Calculated properties

Task: estimate the PBE result for Ni2CuSn in P3m1.
Answer: formation energy per atom -0.10 eV atom⁻¹